Simulation summary

Q: What does DFT-r2SCAN give for B at the coincidence interface of Cu(111) with N-terminated WC-type TaN(0001) (one solute atom per 0.66 nm², matched at 4:3 surface cells, rotated by 30°, TaN strained by -0.6% and -0.6%) (remark: not checked against measurements; an idealized interface, with no sites tried inside the TaN; the fracture surfaces are metastable)?
A: The fracture-surface segregation energy of an interstitial solute relative to bulk Cu, solute on the TaN side (negative if bound) is -2.97 eV.